Computed values

r²SCAN gives rubidium-site cesium (CsRb) in rubidium fluoride (RbF₂) (I4/mmm) (site fraction 1/8) a lattice constant a of 3.927 Å, a lattice constant c of 7.332 Å, a mean distance from the doped site to its 10 nearest neighbours of 2.887 Å and a change in volume per atom of 0.807 %.
r2SCAN+rVV10 gives tellurium-site phosphorus (PTe) (next to 3 Mn and 1 Pd) in manganese palladium telluride (MnPdTe₂) (R3m) (site fraction 1/14) a lattice constant a of 4.104 Å, a lattice constant c of 20.85 Å, a mean distance from the doped site to its 4 nearest neighbours of 2.358 Å and a change in volume per atom of -1.115 %.
r²SCAN predicts that Ba8Sr6Ir (R-3) has a lattice constant a of 11.80 Å and a lattice constant c of 21.84 Å.
r²SCAN predicts that selenium-site sulfur (SSe) (next to 1 Cd, 2 Hg and 1 Zn) in cadmium mercury zinc selenide (Cd₂HgZn₃Se₆) (Cm) (site fraction 1/18) has a lattice constant a of 15.41 Å, a lattice constant b of 4.142 Å, a lattice constant c of 9.978 Å, a mean distance from the doped site to its 4 nearest neighbours of 2.510 Å and a change in volume per atom of -0.743 %.
HSE predicts that K substituting for Cs (8-fold site) in Cs3MnH5 (I4/mcm) (1 in 12) has a lattice constant a of 8.323 Å, a lattice constant c of 12.60 Å, a mean distance from the doped site to its 8 nearest neighbours of 3.075 Å and a change in volume per atom of -2.044 %.
HSE gives sulfur-site nitrogen (NS) in LaSF (P4/nmm) (site fraction 1/8) a lattice constant a of 3.977 Å, a lattice constant c of 7.100 Å, a mean distance from the doped site to its 13 nearest neighbours of 3.151 Å and a change in volume per atom of -1.452 %.
r²SCAN predicts that magnesium-site sodium (NaMg) in magnesium lead tin sulfide (Mg₂Pb₂SnS₅) (C2/m) (site fraction 1/6) has a lattice constant a of 6.842 Å, a lattice constant b of 3.950 Å, a lattice constant c of 16.90 Å, a mean distance from the doped site to its 6 nearest neighbours of 2.855 Å and a change in volume per atom of 0.337 %.
r²SCAN predicts that silicon-site antimony (SbSi) in yttrium platinum silicide (Y₂PtSi₃) (P6/mmm) (site fraction 1/12) has a lattice constant a of 8.174 Å, a lattice constant c of 4.144 Å, a mean distance from the doped site to its 3 nearest neighbours of 2.525 Å and a change in volume per atom of 2.554 %.
When RuSi (Pm-3m) is measured, a = 2.909 Å (CsCl type). r²SCAN gives CsCl-type RuSi a lattice constant a of 2.916 Å.
r²SCAN predicts that Ga4SnSb2Se (I-42m) has a lattice constant a of 6.068 Å and a lattice constant c of 12.12 Å.
r²SCAN gives In₂AlAs₂Sb (Cm) a lattice constant a of 14.32 Å, a lattice constant b of 4.311 Å and a lattice constant c of 6.104 Å.
r²SCAN predicts that Cl substituting for S (next to 1 Li) in Li2ThTl2S4 (C2/m) (1 in 16) has a lattice constant a of 15.02 Å, a lattice constant b of 4.180 Å, a lattice constant c of 7.503 Å, a mean distance from the doped site to its nearest neighbour of 2.484 Å and a change in volume per atom of 0.741 %.
r²SCAN gives a substitutional boron impurity at the zinc site in Cu2ZnSiSe4 (Pmn21) (on 1 of 4 sublattice sites) a lattice constant a of 7.790 Å, a lattice constant b of 6.680 Å, a lattice constant c of 6.355 Å, a mean distance from the doped site to its 4 nearest neighbours of 2.128 Å and a change in volume per atom of -2.176 %.
GGA-PBEsol predicts that tin-site antimony (SbSn) (site 1 of 4) in Ba-Ga-Sn compound Ba₂Ga₃Sn₅ (C222) (site fraction 1/15) has a lattice constant a of 7.379 Å, a lattice constant b of 7.319 Å, a lattice constant c of 10.36 Å, a mean distance from the doped site to its 4 nearest neighbours of 2.832 Å and a change in volume per atom of 0.172 %.
r²SCAN predicts that μ-Nb₆Ni₇ has a lattice constant a of 4.846 Å, a lattice constant c of 26.22 Å, a density of 9.045 g/cm³, a mean distance to the nearest neighbour of 2.527 Å and a shortest distance between two atoms of 2.415 Å.
r²SCAN gives Ga substituting for Sn in Pd8AuSn2 (P-1) (1 in 6) a lattice constant a of 4.099 Å, a lattice constant b of 6.487 Å, a lattice constant c of 7.316 Å, a mean distance from the doped site to its 12 nearest neighbours of 2.817 Å and a change in volume per atom of -1.046 %.